DFT results

| Formula | Space group | System | Method | Result |
|---|---|---|---|---|
| ordered Ge₀.₁₂₅Si₀.₈₇₅C | P3m1 | - | GFN1-xTB (tight binding) | electron band mass 0.50 mₑ |
| MgNi₃O₄ | R-3m | 1.5 GPa | DFT (PBEsol) | maximum site-projected spin moment 1.246 μB |